compound & symmetry & functional & formation energy [eV atom⁻¹] \\
\hline
Ga$_{2}$Au$_{2}$SiO$_{4}$ & P$\bar{4}$ & r2SCAN meta-GGA & -1.42 \\
CSb$_{3}$ & C2/m & r²SCAN+rVV10 & 0.14 \\
Cu2NiIn & Cmcm & r2SCAN meta-GGA & -0.04 \\
BiGeRuO$_{7}$ & C2 & r²SCAN+rVV10 & -1.15 \\
Br2O5 & P21/c & r²SCAN+rVV10 & 0.32 \\
Ti$_{7}$NiN$_{8}$ & Fm$\bar{3}$m & r2SCAN meta-GGA & -1.66 \\
CrNiSi2 & P-3m1 & r2SCAN meta-GGA & -0.18 \\
CuLaSiTe$_{4}$ & P4/nbm & r²SCAN+rVV10 & -0.70 \\
Hg$_{4}$BiLiS$_{3}$ & P$\bar{4}$3m & r²SCAN+rVV10 & -0.09 \\
Zn$_{2}$PN$_{3}$ & Cc & r2SCAN meta-GGA & -0.53 \\
NbLaO & P4/nmm & r2SCAN meta-GGA & -1.98 \\
cubic spinel Cr$_{2}$CdO$_{4}$ & - & r²SCAN+U & -2.12 \\